Calculated properties

formula  space group  case  functional  magnetic moment [μ_B/atom]
MnSbTe  P3m1  2D form, 3-layer stack  HISS  1.0